Calculated properties

- PdZn5 (P-62m), (10-10) surface: r2SCAN vacuum work function 4.1 eV
- L12 Fe3Ge, (211) surface: r2SCAN vacuum work function 4.5 eV
- BaScSb2 (P21/c), (100) surface: r²SCAN+rVV10 vacuum work function 3.9 eV
- NiCuAl2 (Fm-3m), (211) surface, no spin: r2SCAN vacuum work function 4.5 eV
- CoNiBe2 (I4/mmm), (213) surface, no spin: r2SCAN vacuum work function 4.6 eV
- Pt5AgP (P4/mmm), (113) surface: r²SCAN+rVV10 vacuum work function 5.4 eV
- Hf2Al3 (Fdd2), (120) surface: r2SCAN vacuum work function 4.3 eV
- Nb6InSb (Pm-3), (221) surface: r2SCAN vacuum work function 3.9 eV
- Mn2Co4AlSn (R-3m), (10-11) surface: r2SCAN vacuum work function 4.1 eV
- Ta13Nb2 (P42/mnm), (201) surface: r2SCAN vacuum work function 3.9 eV
- AuCu3-type YSn3 (Pm-3m), (221) surface: r2SCAN vacuum work function 3.9 eV
- Cu3Ge (I4/mmm), (112) surface: r2SCAN vacuum work function 4.8 eV; vs measured: Cu3Ge (ε1 (orthorhombic), Pmmn): work function 4.47 eV (film, epitaxial on c-plane sapphire, twinned, average over surface, KPFM)